DFT results

Compound & Theory & Remark & E$_c$ − E$_F$ at the interface [eV] & E$_F$ − E$_v$ at the interface [eV] \\
\hline
tin (110) on top of BaZrN$_2$ (001) & r²SCAN+rVV10 with HSE06 band edges & this method failed a lab check: a barrier's change between two metals on one substrate & 0.122 & 1.86 \\
tantalum (110) on top of calcium zirconate (001) & r²SCAN+rVV10 with HSE06 band edges & this method failed a lab check: a barrier's change between two metals on one substrate & 1.54 & 4.10 \\
ML WSSe (S side down) on a platinum ditelluride electrode & r²SCAN+rVV10 with HSE06 band edges & this method failed a lab check: a barrier's change between two contacts, against spectra & 0.459 & 1.47 \\
monolayer PtTe2 on Mo(110) & r²SCAN+rVV10 with HSE06 band edges & this method failed a lab check: a barrier's change between two contacts, against spectra & 1.01 & -0.362 \\